With r2SCAN molecular dynamics, we obtain for the recoil ejection of O from the surface of fluorinated monoclinic HfO2(-111), with 18.3 F per nm² (kick along the outward normal to the O atom, which has 4 O-Hf bonds to the surface and lies 2.94 Å below the highest atom, 1.31 nm² cell at 0 K, one trajectory after a recoil of 18.95 eV) a restoring force F acting on the recoiling O atom at 3.61 fs of 5.48 eV/Å, a restoring force F acting on the recoiling O atom at 7.53 fs of 10.58 eV/Å, a restoring force F acting on the recoiling O atom at 11.42 fs of 9.85 eV/Å, a restoring force F acting on the recoiling O atom at 17.45 fs of 5.05 eV/Å, a restoring force F acting on the recoiling O atom at 24.92 fs of 2.60 eV/Å and a restoring force F acting on the recoiling O atom at 35.44 fs of 1.69 eV/Å. With r2SCAN molecular dynamics, we obtain for the recoil ejection of O from the surface of bare tetragonal SrTiO3(001), SrO-ended (kick along the outward normal to the O atom, which has 1 O-Ti and 4 O-Sr bonds to the surface and is outermost, 1.21 nm² cell at 0 K, one trajectory after a recoil of 10.05 eV) (remark: the fragment may still share charge with the slab where its flight was stopped) a restoring force F acting on the recoiling O atom at 4.98 fs of 2.76 eV/Å, a restoring force F acting on the recoiling O atom at 10.36 fs of 3.07 eV/Å, a restoring force F acting on the recoiling O atom at 15.29 fs of 2.97 eV/Å, a restoring force F acting on the recoiling O atom at 21.96 fs of 2.21 eV/Å, a restoring force F acting on the recoiling O atom at 29.52 fs of 1.36 eV/Å and a restoring force F acting on the recoiling O atom at 36.47 fs of 1.16 eV/Å.